Simulation summary

HSE06 hybrid DFT gives the (B$_{N}$ + C$_{N}$) complex in h-BN (at the measured lattice, charge 0, spin 1/2, about C1 symmetry, nucleus: B with 2 N at 1.43 to 1.45 Å and 1 C at 1.54 Å, 2.56 Å from the atom with the most spin) (remark: in a test radical the isotropic part was over 25% off the all-electron value) an A(¹¹B) principal value (smallest in magnitude) of 9.22 MHz, a middle ¹¹B hyperfine tensor eigenvalue (ordered by magnitude) of 10.2 MHz, a ¹¹B hyperfine tensor eigenvalue of largest magnitude of 15.8 MHz and a part of the ¹¹B hyperfine constant a$_{iso}$ due to core-electron spin polarization of -1.79 MHz.